1. amorphous Ga-Zn oxide (Ga:Zn = 5:1), Ga atom (neighbours O at 1.85, 1.87, 1.88 and 1.89 Å; nearest metal Ga at 2.89 Å; 3.44 Å from the defect) at an O vacancy (charge +1; the missing O was bonded to 3 Ga; nearest metals Ga at 1.8 Å, Ga at 1.9 Å, Ga at 2.5 Å, Zn at 3.1 Å and Ga at 3.4 Å): r2SCAN (remark: a learned potential made the glass; this form is never the stable one in HSE06) atomic s spin population ρ_s in the PAW sphere 0.005 electrons, p component of the local spin magnetization in the PAW sphere 0.003 electrons, on-site d spin population (PAW sphere) 0.001 electrons
2. amorphous In-Ga-Zn oxide (In:Ga:Zn = 1:2:1), O atom (neighbours Ga at 1.87 Å (which has 3 O), Zn at 1.96 Å (4 O), Zn at 2.08 Å (4 O), In at 2.18 Å (6 O); 2.85 Å from the defect) at an O vacancy (charge +1; the missing O was bonded to 3 Ga; nearest metals Ga at 1.8 Å, Ga at 1.9 Å, Ga at 2.1 Å, Zn at 2.7 Å and Ga at 3.6 Å): HSE06 on r2SCAN geometries (remark: a learned potential made the glass; this form is never the stable one in HSE06) atomic s spin population ρ_s in the PAW sphere 0.007 electrons, p component of the local spin magnetization in the PAW sphere 0.054 electrons
3. am-InGaZnO4, In atom (neighbours O at 2.05, 2.11, 2.11, 2.21 and 2.38 Å; nearest metal Ga at 3.02 Å; 2.8 Å from the defect) at an O vacancy holding one H (charge 0; as H on metal; the missing O was bonded to 3 In and 1 Zn; nearest metals In at 2.1 Å, Zn at 2.3 Å, In at 2.5 Å, In at 2.8 Å and Ga at 3.0 Å): r2SCAN (remark: a learned potential made the glass; this form is never the stable one in HSE06) atomic s spin population ρ_s in the PAW sphere 0.005 electrons, p component of the local spin magnetization in the PAW sphere 0.003 electrons, on-site d spin population (PAW sphere) 0.000 electrons
4. amorphous indium gallium zinc oxide with an atomic ratio of In:Ga:Zn = 4:1:1, H atom (neighbours Zn at 1.70 Å (which has 4 O); nearest O at 2.25 and 2.33 Å) with the most spin in its sphere at interstitial H (charge 0; as H on metal; nearest metals Zn at 1.7 Å, In at 2.5 Å, In at 2.7 Å, Zn at 2.9 Å and In at 3.1 Å): HSE06 on r2SCAN geometries (remark: a learned potential made the glass; the structure isn't a minimum in HSE06; this form is never the stable one in HSE06) atomic s spin population ρ_s in the PAW sphere 0.255 electrons
5. amorphous indium gallium zinc oxide with an atomic ratio of In:Ga:Zn = 5:1:6, Zn atom (neighbours O at 1.98, 2.00, 2.02 and 2.07 Å; nearest metal Zn at 2.71 Å; 1.96 Å from the defect) at an O vacancy (charge +1; the missing O was bonded to 1 In, 1 Ga and 2 Zn; nearest metals Ga at 1.9 Å, In at 2.0 Å, Zn at 2.0 Å, Zn at 2.8 Å and Zn at 2.9 Å): r2SCAN (remark: a learned potential made the glass; it may ionize in a larger cell; this form is never the stable one in HSE06) atomic s spin population ρ_s in the PAW sphere 0.007 electrons, p component of the local spin magnetization in the PAW sphere 0.008 electrons, on-site d spin population (PAW sphere) 0.011 electrons
6. amorphous indium gallium zinc oxide with an atomic ratio of In:Ga:Zn = 2:1:1, In atom (neighbours O at 2.09, 2.14, 2.16, 2.17, 2.25 and 2.30 Å; nearest metal Zn at 2.91 Å; 4.92 Å from the defect) at an O vacancy (charge +1; the missing O was bonded to 2 In and 1 Ga; nearest metals In at 2.0 Å, In at 2.1 Å, Ga at 2.8 Å, Zn at 3.7 Å and Ga at 3.8 Å): HSE06 on r2SCAN geometries (remark: a learned potential made the glass; this form is never the stable one in HSE06) atomic s spin population ρ_s in the PAW sphere 0.001 electrons, p component of the local spin magnetization in the PAW sphere 0.001 electrons, on-site d spin population (PAW sphere) 0.000 electrons
7. amorphous In-Ga-O with In:Ga = 1:2, Ga atom (neighbours O at 1.78, 1.95 and 1.97 Å; nearest metal Ga at 2.92 Å; 4.09 Å from the defect) with the most spin in its sphere at an O vacancy (charge +1; the missing O was bonded to 1 In and 2 Ga; nearest metals Ga at 1.7 Å, In at 1.9 Å, Ga at 2.3 Å, In at 2.7 Å and Ga at 3.5 Å): HSE06 on r2SCAN geometries (remark: a learned potential made the glass; this form is never the stable one in HSE06) atomic s spin population ρ_s in the PAW sphere 0.140 electrons, p component of the local spin magnetization in the PAW sphere 0.106 electrons, on-site d spin population (PAW sphere) 0.006 electrons
8. amorphous indium gallium zinc oxide with an atomic ratio of In:Ga:Zn = 1:1:2, In atom (neighbours O at 2.04, 2.09, 2.12, 2.14 and 2.31 Å; nearest metal Zn at 2.92 Å; 4.61 Å from the defect) at an O vacancy (charge +1; the missing O was bonded to 2 Ga and 1 Zn; nearest metals Ga at 1.7 Å, Ga at 2.2 Å, Ga at 3.1 Å, Zn at 3.3 Å and Zn at 3.4 Å): LAK on r2SCAN geometries (remark: a learned potential made the glass; this form is never the stable one in HSE06) atomic s spin population ρ_s in the PAW sphere 0.005 electrons, p component of the local spin magnetization in the PAW sphere 0.002 electrons, on-site d spin population (PAW sphere) 0.001 electrons
9. amorphous Ga-Zn oxide (Ga:Zn = 1:1), O atom (neighbours Ga at 1.87 Å (which has 4 O), Zn at 1.99 Å (3 O), Ga at 2.10 Å (5 O), Zn at 2.18 Å (4 O); 3.2 Å from the defect) at an O vacancy (charge +1; the missing O was bonded to 1 Ga and 3 Zn; nearest metals Zn at 1.9 Å, Zn at 2.0 Å, Zn at 2.1 Å, Ga at 2.1 Å and Ga at 3.2 Å): HSE06 on r2SCAN geometries (remark: a learned potential made the glass; this form is never the stable one in HSE06) atomic s spin population ρ_s in the PAW sphere 0.005 electrons, p component of the local spin magnetization in the PAW sphere 0.036 electrons
10. amorphous In-Ga-Zn oxide (In:Ga:Zn = 1:3:2), O atom (neighbours Ga at 1.81 Å (which has 3 O), In at 2.07 Å (5 O), In at 2.17 Å (6 O); 2.75 Å from the defect) at an O vacancy (charge +1; the missing O was bonded to 2 Ga and 1 Zn; nearest metals Ga at 1.7 Å, Ga at 1.8 Å, Zn at 2.0 Å, Ga at 2.7 Å and Zn at 3.4 Å): HSE06 on r2SCAN geometries (remark: a learned potential made the glass; this form is never the stable one in HSE06) atomic s spin population ρ_s in the PAW sphere 0.004 electrons, p component of the local spin magnetization in the PAW sphere 0.039 electrons
11. amorphous Ga-Zn-O with Ga:Zn = 1:5, O atom (neighbours Zn at 1.87 Å (which has 2 O), Zn at 2.01 Å (4 O), Zn at 2.05 Å (4 O), Zn at 2.12 Å (4 O); 3.01 Å from the defect) at an O vacancy (charge +1; the missing O was bonded to 4 Zn; nearest metals Zn at 1.7 Å, Zn at 1.9 Å, Zn at 2.1 Å, Zn at 2.5 Å and Zn at 3.4 Å): HSE06 on r2SCAN geometries (remark: a learned potential made the glass; this form is never the stable one in HSE06) atomic s spin population ρ_s in the PAW sphere 0.003 electrons, p component of the local spin magnetization in the PAW sphere 0.045 electrons
12. amorphous indium gallium zinc oxide with an atomic ratio of In:Ga:Zn = 1:4:1, In atom (neighbours O at 2.06, 2.14, 2.24, 2.24 and 2.63 Å; nearest metal Ga at 3.01 Å; 1.98 Å from the defect) with the most spin in its sphere at an O vacancy (charge +1; the missing O was bonded to 1 In, 1 Ga and 1 Zn; nearest metals Ga at 1.7 Å, In at 2.0 Å, Zn at 2.5 Å, Ga at 3.2 Å and Ga at 3.5 Å): HSE06 on r2SCAN geometries (remark: a learned potential made the glass; this form is never the stable one in HSE06) atomic s spin population ρ_s in the PAW sphere 0.074 electrons, p component of the local spin magnetization in the PAW sphere 0.065 electrons, on-site d spin population (PAW sphere) 0.013 electrons
13. amorphous Ga-Zn-O with Ga:Zn = 1:2, Zn atom (neighbours O at 1.94, 1.94, 1.99 and 2.14 Å; nearest metal Ga at 2.80 Å; 3.04 Å from the defect) at an O vacancy holding one H (charge 0; as H on metal; the missing O was bonded to 1 Ga and 2 Zn; nearest metals Ga at 1.8 Å, Zn at 1.9 Å, Zn at 2.1 Å, Zn at 3.0 Å and Ga at 3.4 Å): r2SCAN (remark: a learned potential made the glass; this form is never the stable one in HSE06) atomic s spin population ρ_s in the PAW sphere 0.002 electrons, p component of the local spin magnetization in the PAW sphere 0.003 electrons, on-site d spin population (PAW sphere) 0.002 electrons
14. amorphous indium gallium zinc oxide with an atomic ratio of In:Ga:Zn = 1:1:4, Zn atom (neighbours O at 1.90, 1.96 and 1.96 Å; H at 1.71 Å; nearest metal Zn at 2.69 Å; 1.71 Å from the defect) at interstitial H (charge 0; as H on metal; nearest metals Zn at 1.7 Å, In at 2.0 Å, Zn at 2.7 Å, In at 2.8 Å and Zn at 3.2 Å): r2SCAN (remark: a learned potential made the glass; the structure isn't a minimum in HSE06; this form is never the stable one in HSE06) atomic s spin population ρ_s in the PAW sphere -0.010 electrons, p component of the local spin magnetization in the PAW sphere 0.002 electrons, on-site d spin population (PAW sphere) 0.059 electrons
15. amorphous indium gallium zinc oxide with an atomic ratio of In:Ga:Zn = 2:3:1, Zn atom (neighbours O at 1.99, 2.01, 2.03 and 2.18 Å; nearest metal Ga at 3.15 Å; 2.03 Å from the defect) at an O vacancy (charge +1; the missing O was bonded to 2 Ga and 1 Zn; nearest metals Ga at 1.8 Å, Zn at 2.0 Å, In at 2.5 Å, Ga at 3.0 Å and Zn at 3.2 Å): HSE06 on r2SCAN geometries (remark: a learned potential made the glass; it may ionize in a larger cell; this form is never the stable one in HSE06) atomic s spin population ρ_s in the PAW sphere 0.017 electrons, p component of the local spin magnetization in the PAW sphere 0.015 electrons, on-site d spin population (PAW sphere) 0.006 electrons
16. amorphous In-Ga-Zn oxide (In:Ga:Zn = 5:1:3), In atom (neighbours O at 2.06, 2.11, 2.13, 2.14 and 2.33 Å; nearest metal In at 3.16 Å; 5.13 Å from the defect) at an O vacancy (charge +1; the missing O was bonded to 1 Ga and 2 Zn; nearest metals Ga at 1.8 Å, Zn at 2.0 Å, Zn at 2.2 Å, In at 2.9 Å and Ga at 3.4 Å): LAK on r2SCAN geometries (remark: a learned potential made the glass; this form is never the stable one in HSE06) atomic s spin population ρ_s in the PAW sphere 0.002 electrons, p component of the local spin magnetization in the PAW sphere 0.001 electrons, on-site d spin population (PAW sphere) 0.001 electrons